Calculated properties

r2SCAN+rVV10 with HSE06 band edges gives an interstitial H atom in Cs3Tb2DyS6 (#12) (remark: 4f levels left out) a transition level above valence band (+1/-1) of 2.01 eV and a transition level below conduction band (+1/-1) of 0.98 eV.

HSE06 gives Ga on Zr's site next to Sc on Zr's site in monoclinic ZrO2 (P21/c) (remark: the host may rearrange around Ga_Zr–Sc_Zr(0)) a transition level above valence band (0/-2) of 1.53 eV and a transition level below conduction band (0/-2) of 3.68 eV.

r2SCAN with HSE06 band edges gives a K substitutional on Ba in BaSrZn2O2Se2 (#156) (remark: further charges may be stable) a transition level above valence band (0/-1) of 0.46 eV and a transition level below conduction band (0/-1) of 2.68 eV.

r2SCAN with HSE06 band edges gives a Hf interstitial in Hf2ON2 (#1) (remark: further charges may be stable) a transition level above valence band (+4/+3) of 1.66 eV, a transition level below conduction band (+4/+3) of 1.49 eV, a transition level above valence band (+3/+2) of 1.93 eV, a transition level below conduction band (+3/+2) of 1.23 eV, a transition level above valence band (+2/+1) of 2.62 eV and a transition level below conduction band (+2/+1) of 0.53 eV.